First-principles data

According to r2SCAN+rVV10, Re$_{2}$Zn$_{2}$PbTeO$_{14}$ [P$\bar{3}$1c] has a ΔE$_{f}$ of -1.5 eV/atom.
According to r2SCAN+rVV10, Rh7Ga2As3 [R-3m] has a G-modulus of 60 GPa and a Young's modulus E of 164 GPa.
At the HSE06 hybrid DFT level, GaV3O9 [C2/c] shows a theoretical band gap of 4.0 eV.
According to r2SCAN meta-GGA, the (0001) surface of GaAl7O12 [R-3] has a VBM depth below vacuum of 6.7 eV.